Computed values

Compound	Case	Functional	Remark	Result
interstitial O in the subsurface of Al-terminated Al3Ti(110)	weakest-bound of 7 O_ads per cell (10.0 nm⁻²) taken to its lowest-energy site with depth between 2.15 and 5 Å, the rest remaining O_ads	rev-vdW-DF2	the layer reconstructs the surface, and other reconstructions may be lower	Δz of O from the topmost clean-surface atoms (positive outward) -2.56 angstrom; O–Al nearest-neighbour distance 1.87 angstrom; O–Ti nearest-neighbour distance 2.12 angstrom; distance from O to its nearest O neighbor in the adlayer 2.65 angstrom; net Bader charge of O -1.75 e
clean GaAs(001) β2(2×4)	reaction Ga(C2H5)3(g) → Ga(C2H5)2* + C2H5* (dissociative adsorption; Ga(C2H5)2 goes to the As atom and C2H5 to the Ga atom) at a threefold atom at the trench's edge and the dimer atom that it bears (bare Ga and bare As), 2.55 nm² supercell	rev-vdW-DF2//r²SCAN+rVV10	not checked against measurements	adsorption energy prior to reaction, negative for binding -0.83 eV; E_rxn (product vs. separated reactants) -1.43 eV
alpha-gallium nitride	nitrogen-site antimony, overall spin moment 2 μB when the defect charge is +2, 1 μB when it is +1	HISS	the spin is unsure; from an extrapolated curve; such barriers missed their lab check, and real ones can be far lower	classical hole trapping barrier from configuration-coordinate potential energy curves, defect charge +1 before capture 0.03 eV
CNC(CH3)NC* → CH3CNC* + CN* on Rh(111)	-	harmonic transition-state theory on r²SCAN+rVV10//rev-vdW-DF2	the same calculation in rev-vdW-DF2 missed its lab check on barriers; the slab's lower magnetic state isn't used	base-10 logarithm of the forward reaction rate constant in s⁻¹ at 200 °C -6.6; base-10 logarithm of the forward reaction rate constant in s⁻¹ at 300 °C -3.2; base-10 logarithm of the forward reaction rate constant in s⁻¹ at 400 °C -0.8; 300 °C reverse rate constant per site at unit coverages, log10(k/s⁻¹) 5.3